Simulation summary

| Formula | Space group | Case | Theory | Remark | Result | experiment |
|---|---|---|---|---|---|---|
| Y2ScInSb4 | I-4m2, No. 119 | - | HSE06 | - | calculated bandgap energy 0.00 eV | - |
| NbRh | Pmma, No. 51 | - | r2SCAN+SOC | - | E_form -0.45 eV atom⁻¹ | - |
| Xe | Im-3m | at 1.5 GPa | r2SCAN+D4 | - | median photon energy of the optical transitions 10.56 eV | - |
| TeS2 | P63/mmc, No. 194 | - | PET-OMat-S (machine-learned potential) | doubtful: it includes the strain energy of another functional's geometry | E_form 0.32 eV atom⁻¹ | - |
| La2PO2 | I4/mmm | - | PET-OMat-S (machine-learned potential) | - | second-order elastic constant C44 13.23 GPa; Poisson's ratio (Hill) 0.342; polycrystalline longitudinal sound velocity 4.184 km s⁻¹; transverse acoustic velocity vT in polycrystalline form 2.051 km s⁻¹; Debye characteristic temperature from elastic data 248.9 K | - |
| CoCu5 | P2/m | on the lattice of AlCu5 | PBEsol | - | D(E) averaged from about 0.2 eV below to about 0.2 eV above EF 0.691 states/eV per atom; degree of spin polarisation around EF -54.85 %; modulus of rigidity (Hill average) 49.86 GPa; polycrystalline Young's modulus (Hill) 132.6 GPa; largest single-site spin moment (m_max) 1.397 μB; Poisson's ratio (Hill) 0.330 | - |
| VRh3 | Pm-3m, No. 221 | ε_biax = +0.8% in the (001) plane | r²SCAN | - | density 10.97 g/cc; nearest-neighbor distance averaged over all atoms 2.673 Å; shortest V–neighbor distance in the first coordination shell 2.673 Å; maximum first-shell V–neighbour separation r_max 2.693 Å; strain component in the direction normal to (001) -0.710 % | - |
| Nb2V2C3 | C2/m, No. 12 | - | PBEsol | without LO-TO splitting | highest optical phonon frequency at Γ 721 cm-1 | - |
| LaCoGa5 | P4/mmm | - | optB88-vdW | doubtful: it includes the strain energy of another functional's geometry | E_form -0.40 eV atom⁻¹ | - |
| MnSe | P63/mmc | - | LDA | not the ground state | polycrystalline longitudinal sound velocity 4.012 km s⁻¹; transverse acoustic velocity vT in polycrystalline form 2.382 km s⁻¹; Debye characteristic temperature from elastic data 305.2 K | MnSe (cubic, Fm-3m): Debye temperature = 360 K |
| SrAlGeH | P3m1, No. 156 | - | rev-vdW-DF2 | - | electron effective mass m* 0.22 m0 | - |
| Ga4As3Bi | Amm2, No. 38 | Pm ordering | r²SCAN | - | D(E) averaged from about 0.4 eV below to about 0.4 eV above EF 0.035 states/eV per atom; energy relative to the Amm2 ordering 0.000 meV per atom | - |
| NaSrHfBiO6 | F-43m | - | r²SCAN | - | density 7.109 g/cc; a-axis length 8.218 Å | - |
| Sb4GaAs5 | I-4, No. 82 | - | r²SCAN | - | volume per atom 27.8 Å³/atom | - |
| CoHfF6 | R-3 | - | r²SCAN | doubtful: the cell isn't fully relaxed | net magnetic moment μ 0.38 Bohr magnetons per atom | - |
| HgMnSeTe | P-4m2, No. 115 | - | HSE06 | not the ground state | largest single-site spin moment (m_max) 4.518 μB | - |
| MnFePtPd | Imm2 | - | MS-PBEl | - | net magnetic moment μ 0.00 Bohr magnetons per atom | - |
| MgMn3SSe3 | P3m1, No. 156 | - | PBEsol | - | net magnetic moment μ 1.87 Bohr magnetons per atom | - |
| MgCuSTe | P4/mmm, No. 123 | - | vdW-DF-cx | - | D(E) averaged from about 0.2 eV below to about 0.2 eV above EF 0.425 states/eV per atom; avg. Fermi velocity vF 4.980 10⁵ m/s | - |
| VAsSiO | Pmma | - | SOGGA11 | - | E_form -0.60 eV atom⁻¹ | - |
| MgPb4S5 | R-3m, No. 166 | - | r²SCAN | - | volume per atom 24.8 Å³/atom | - |
| NaNbO3 | P4mm, No. 99 | - | HSE06 | - | calculated bandgap energy 3.14 eV | NaNbO3 (Pbcm): band gap = 3.48 eV |
| NaLi2MoO4 | I-4, No. 82 | - | r²SCAN | - | onset of the high-absorption region (α ≥ 10/μm) 4.856 eV; optical reflectance for 589 nm light 11.22 %; real refractive index (589 nm) 1.993; extinction coefficient at 589 nm 0.147; real refractive index (193 nm) 1.994; extinction coefficient at 193 nm 0.824 | - |
| MgHg2ZnSe4 | Aem2, No. 39 | - | r²SCAN | doubtful: it includes the strain energy of another functional's geometry | E_form -0.68 eV atom⁻¹ | - |
| MnRu2PdCo2 | P4mm, No. 99 | - | rVV10 | not the ground state | second-order elastic constant C13 154.0 GPa; second-order elastic constant C33 279.2 GPa; second-order elastic constant C44 119.6 GPa; largest single-site spin moment (m_max) 3.104 μB; MAE per atom (> 0 for easy axis) -0.014 meV per atom; Ku -0.166 MJ/m³ | - |
| Sc4RhCu2In | R-3m | - | PET-OMat-S (machine-learned potential) | - | volume per atom 18.5 Å³/atom | - |
| CuHfF6 | R-3 | - | PBEsol+SOC | - | D(E) averaged from about 0.2 eV below to about 0.2 eV above EF 0.525 states/eV per atom; largest single-site spin moment (m_max) 0.773 μB; highest atom-resolved orbital moment mL in absolute value 0.124 μB | - |
| MgBe2Zn2S5 | R3m, No. 160 | R3m atomic arrangement with 10% mixed pairs | SCAN+rVV10 | doubtful: it includes the strain energy of another functional's geometry | energy per atom referenced to the R3m-ordered phase with 20% unlike pairs -4.004 meV per atom | - |
| In3Al2PSb4 | C2 | +1.5% biaxial strain in the (001) plane | GW (G₀W₀@r2SCAN) | - | calculated Eg (direct) 1.049 eV | - |
| Sn2Te3 | R-3m | +3.6% biaxial strain in the (0001) plane | r2SCAN+rVV10 | doubtful | total energy per atom referenced to zero strain 12.43 meV per atom | - |
| Mn4Al4Si3Ge | I4mm, No. 107 | ferromagnetic | r²SCAN | doubtful | volume per atom 14.1 Å³/atom | - |
| Ni2Cu5 | C2/c, No. 15 | - | r²SCAN | - | average of the 12 shortest interatomic distances from the Ni site 2.502 Å | - |